4H-SiC(0001), with one H on each top Si atom, reaction Si-H* + Hf(MeCp)2Me(OMe) → Si-OMe* + HfH(MeCp)2Me (Hf(MeCp)2Me(OMe) = methoxo(methyl)bis(methylcyclopentadienyl)hafnium), 0.98 nm² cell by rev-vdW-DF2//r2SCAN+rVV10 (remark: r2SCAN+rVV10 missed its lab check on barriers; a lower path may exist; on the hexagonally stacked one of this polytype's two terraces) → activation energy from the adsorbed state 2.58 eV, transition-state energy referenced to the reactants at infinite separation 1.98 eV
bare Mo(110), reaction MoCl5 → MoCl4* + Cl* at a full inhibitor layer of benzenethiol (bound by PhSH → C6H5S* + ½ H2; 2.0 per nm²), less one molecule per cell,, 1.54 nm² cell by r2SCAN+rVV10 → QTAIM charge of the reacting Cl atom at the transition state -0.64 e
clean (110) facet of W, reaction C2F3O* → CF3* + CO* at a full inhibitor layer of CF3COOH (bound by CF3COOH → C2OF3* + O* + ½ H2; 3.4 per nm²), 1.48 nm² cell by transition-state theory on rev-vdW-DF2//r2SCAN+rVV10 (remark: r2SCAN+rVV10 missed its lab check on layers' densities and losses; faster ways of decomposing weren't searched; the product can fall back, so it assumes a further step that takes 1 s; the products may lie far above their lowest places; with estimated vibrations) → log10(r<sub>net</sub> / s⁻¹) per site at 150 °C, competing reactions neglected -13.0, log10(r<sub>net</sub> / s⁻¹) per site at 250 °C, competing reactions neglected -10.6, log10(r<sub>net</sub> / s⁻¹) per site at 350 °C, competing reactions neglected -8.9
a-HfO<sub>2</sub> slab with 6.7 surface OH per nm², reaction C3H4F3S* + H* → CF3C2H4SH at a full inhibitor layer of CF3C2H4SH (bound by CF3C2H4SH + OH* → C3H4SF3* + H2O; 3.3 per nm²), 1.19 nm² cell by transition-state theory on ωB97M-V//r2SCAN+rVV10 (remark: r2SCAN+rVV10 missed its lab check on layers' densities and losses; one patch of a glass that a learned potential made) → Arrhenius desorption energy E<sub>des</sub> of the gaseous product, T = 250 °C 1.30 eV, base-10 logarithm of the product desorption rate constant in s⁻¹ at 250 °C 5.9